First-principles data

V6MoMn (100) [P4/mmm, #123] by DFT-r2SCAN → ΔE_H* (r2SCAN) -1.015 eV
Zr4BN [R-3m, #166] by DFT-r2SCAN → elastic shear modulus 53 GPa, Young's modulus 139 GPa